DFT results

When Cl bound to the N vacancy in VN (P-6m2, no. 187) (chlorine with 6 V and 8 N in its coordination shell) is calculated with r2SCAN, the closest Cl-V contact is 2.18 Å, the closest Cl-N contact is 2.66 Å and the off-centre distance of chlorine from the closest ideal nitrogen site (vacated) is 0.00 Å.
When the S_O-Lu_Hf complex in baddeleyite-type HfO2 (most favourable atomic arrangement for each defect charge) is calculated with DD-r²SCAN (remark: not checked against measurements), the charge-state transition level (-1/+1) referenced to the VBM is 2.69 eV, the dε(+1/-1)/dP, referenced to the VBM is -25 meV/GPa and the shift per unit pressure of the (+1/-1) trap depth measured from the conduction band edge, EC − ET is 32 meV/GPa.
We ran RPBE on Ni at the Rh(111)/3C-SiC(111) coincidence interface with Si-terminated SiC (solute coverage 1 atom per 0.75 nm², 4:3 coincidence cell, 30° rotation, SiC strained 0.7% and 0.7%) (remark: not checked against measurements; an idealized interface, with no sites tried inside the SiC) and found that its E_seg at the most favorable segregation site, relative to a substitutional site in bulk Rh (negative if bound) is -0.08 eV.
We ran RPBE on r²SCAN+rVV10 geometries on a wurtzite AlN(0001) film sandwiched between Ti-terminated TiN(111) electrodes under short-circuit conditions (8 cation planes thick, rock-salt TiN strained to fit the film, abrupt single-domain model, with 1 N added for each outermost cation at its top interface) (remark: not checked against measurements; an electrode reconstructed) and found that its ΔΦBn (mean of top and bottom interfaces, up minus down polarization) is -0.54 eV and its energy difference between polarization states (up minus down) is -3.51 J m⁻².
We ran HSE06 on an O vacancy holding one H (charge 0; as H on metal; the missing O was bonded to 1 In and 2 Ga; nearest metals Ga at 2.0 Å, Ga at 2.3 Å, In at 2.4 Å, In at 2.7 Å and In at 3.5 Å) in amorphous indium gallium oxide with an atomic In:Ga ratio of 1:1 (remark: not checked against measurements; a learned potential made the glass; a separate and much higher structure than the next lower charge's) and found that its energy measured from the midpoint of the two neighbouring charge states' energies (never thermodynamically stable if positive) is 2.38 eV.
When Ni substituting for Ru at the Σ9 (221)[1-10] symmetric tilt grain boundary in CsCl-type RuAl (one solute atom per 0.80 nm²) is calculated with RPBE (remark: not checked against measurements), the segregation energy at the most stable site, relative to a substitutional site in bulk RuAl (negative = favorable segregation) is -0.01 eV.
When Ca on Y's site next to F on O's site in cubic Y2O3 (Ia-3) (charge +1, spin 1/2, on the Y site with 6 O at a mean 2.28 Å, about C1 symmetry, nucleus: Y with 6 O at 2.22 to 2.31 Å, 2.31 Å from the atom with the most spin) is calculated with HSE06 (remark: the isotropic part lacks core polarization), the isotropic HFCC of ⁸⁹Y is 7.38 MHz and the axial component b of the ⁸⁹Y hyperfine tensor (where A∥ = a + 2b) is -0.24 MHz.
We ran r2SCAN on Y segregant at the Σ3 (111)[1-10] STGB in bcc Mo (Mo-site substitution at the site of greatest compression, GB area per solute 0.69 nm²) (remark: this method missed its lab check) and found that its segregation energy relative to a substitutional site in bulk Mo (negative = favorable segregation) is 0.65 eV.